{"compound": "Ni2AuZn", "system": "(100) film, about 8 Å thick (on the ordered crystal's own axes), with Pt for the outermost Au", "method": "HSE06", "remark": "doubtful: the cells may be in different spin or electronic states, so their differences needn't come from the stated change", "density of states within about 0.2 eV of the Fermi energy [states/eV per atom]": 0.307}
{"compound": "Hf2TaS4Se2", "space_group": "C2/m", "system": "atomically thin sheet, thickness of 3 layers", "method": "r2SCAN+SOC", "density of states within about 0.2 eV of the Fermi energy [states/eV per atom]": 0.335}
{"compound": "BaCu2Al", "space_group": "R-3m", "system": "(10-10) surface, 12.3 Å film", "method": "HSE12", "remark": "doubtful", "density of states within about 0.2 eV of the Fermi energy [states/eV per atom]": 0.367}
{"compound": "CoPt3Cu3", "space_group": "R3m", "system": "(11-20) surface, 4.0 Å film", "method": "LDA", "density of states within about 0.2 eV of the Fermi energy [states/eV per atom]": 1.479, "spin polarization near the Fermi level [%]": -31.37, "largest single-site spin moment (m_max) [Bohr magnetons]": 1.891}
{"compound": "Sc2Hf3N4", "space_group": "P-3m1", "method": "HSE12s", "density of states within about 0.2 eV of the Fermi energy [states/eV per atom]": 0.235}
{"compound": "Be4B (100) surface", "space_group": "P4/nmm", "system": "thickness t = 5.0 Å", "method": "BEEF-vdW", "density of states within about 0.2 eV of the Fermi energy [states/eV per atom]": 0.236}
{"compound": "ZrPdAg", "space_group": "P63/mmc", "method": "SOGGA", "density of states within about 0.2 eV of the Fermi energy [states/eV per atom]": 0.704}
{"compound": "Hf2ZrCoCu2Al3 (010) surface", "space_group": "Amm2", "system": "thickness t = 16.7 Å", "method": "r2SCAN", "density of states within about 0.2 eV of the Fermi energy [states/eV per atom]": 0.623}
{"compound": "CaAg2In (10-10) surface", "space_group": "P63/mmc", "system": "thickness t = 8.2 Å", "method": "WC", "density of states within about 0.2 eV of the Fermi energy [states/eV per atom]": 0.596}
{"compound": "ZrNiSi", "space_group": "P4/nmm", "method": "r2SCAN", "density of states within about 0.2 eV of the Fermi energy [states/eV per atom]": 0.550}
{"compound": "Ir3Pt", "space_group": "P4/mmm", "system": "(110) surface, 7.7 Å film", "method": "HSE06", "density of states within about 0.2 eV of the Fermi energy [states/eV per atom]": 0.968}
{"compound": "Sc2O", "space_group": "I41/amd", "method": "HSE12s", "density of states within about 0.2 eV of the Fermi energy [states/eV per atom]": 0.351}
{"compound": "SrPt2CuSi2", "system": "(10-10)-oriented film, thickness: approx. 11 Å, indexing: ordered cell, substitution: Co for outermost Pt", "method": "HSE12", "density of states within about 0.2 eV of the Fermi energy [states/eV per atom]": 0.273, "largest single-site spin moment (m_max) [Bohr magnetons]": 1.933}
{"compound": "PdNiAuIn2 (11-20) surface", "space_group": "P3m1", "system": "thickness t = 6.6 Å", "method": "r2SCAN", "density of states within about 0.2 eV of the Fermi energy [states/eV per atom]": 0.535}
{"compound": "Nb2Rh5Pt5 (100) surface", "space_group": "C2/m", "system": "thickness t = 5.2 Å", "method": "PBEsol", "density of states within about 0.2 eV of the Fermi energy [states/eV per atom]": 0.986}
{"compound": "La2PdCuGe2 (11-20) surface", "space_group": "P-6m2", "system": "thickness t = 4.3 Å", "method": "r2SCAN", "density of states within about 0.2 eV of the Fermi energy [states/eV per atom]": 1.000}
{"compound": "LaCoAl (100) surface", "space_group": "Pbcm", "system": "thickness t = 16.7 Å", "method": "vdW-DF3-opt1", "density of states within about 0.2 eV of the Fermi energy [states/eV per atom]": 0.796}
{"compound": "Mg4ZnIn5", "space_group": "P4/mmm", "system": "(110) surface, 4.5 Å film", "method": "PBEsol", "remark": "doubtful", "density of states within about 0.2 eV of the Fermi energy [states/eV per atom]": 0.544}
{"compound": "La2Pd4InAl", "space_group": "P-3m1", "method": "WC", "density of states within about 0.2 eV of the Fermi energy [states/eV per atom]": 0.530}
{"compound": "Ti2Ta2Nb2C3 (001) surface", "space_group": "C2/m", "system": "thickness t = 21.7 Å", "method": "r2SCAN", "density of states within about 0.2 eV of the Fermi energy [states/eV per atom]": 0.539}
{"compound": "WTi3C4 (100) surface", "space_group": "I4/mmm", "system": "thickness t = 10.7 Å", "method": "HSE12s", "density of states within about 0.2 eV of the Fermi energy [states/eV per atom]": 0.220}
{"compound": "Sr2NbO4 (100) surface", "space_group": "I4/mmm", "system": "thickness t = 10.0 Å", "method": "TASK", "density of states within about 0.2 eV of the Fermi energy [states/eV per atom]": 0.286}
{"compound": "NiS2", "system": "(100)-oriented film, about 9 Å thick, with oxygen in place of the outermost sulfur", "method": "HISS", "density of states within about 0.2 eV of the Fermi energy [states/eV per atom]": 0.453}
{"compound": "VCr (111) surface", "space_group": "Fd-3m", "system": "thickness t = 16.6 Å", "method": "MS-B86bl", "density of states within about 0.2 eV of the Fermi energy [states/eV per atom]": 0.909}